1. KSnBi [P6₃mc]: r²SCAN shifted to the HSE06 gap with spin–orbit coupling calculated absorption onset relative to the band gap 0.17 eV, threshold energy for direct absorption of 10 per micrometer 1.17 eV, α at 589 nm (direct transitions only) 39 per μm, ideal solar conversion efficiency of a 0.5 micron thick PV cell without phonon-assisted absorption 0.1 %
2. GaV2O5 [C2/c]: r²SCAN+U shifted to the HSE06 gap calculated absorption onset relative to the band gap 0.10 eV, threshold energy for direct absorption of 10 per micrometer 2.17 eV, α at 589 nm (direct transitions only) 3.6 per μm, ideal solar conversion efficiency of a 0.5 micron thick PV cell without phonon-assisted absorption 19.5 %
3. CaLaO₂(O₂) [Cm]: r²SCAN shifted to the HSE06 gap calculated absorption onset relative to the band gap 0.27 eV, threshold energy for direct absorption of 10 per micrometer 2.08 eV, α at 589 nm (direct transitions only) 15 per μm, ideal solar conversion efficiency of a 0.5 micron thick PV cell without phonon-assisted absorption 19.5 %
4. MoSi₂O₆ [C2/c]: r²SCAN+U shifted to the HSE06 gap calculated absorption onset relative to the band gap 0.16 eV, threshold energy for direct absorption of 10 per micrometer 4.46 eV, α at 589 nm (direct transitions only) 2.1 per μm, ideal solar conversion efficiency of a 0.5 micron thick PV cell without phonon-assisted absorption 16.0 %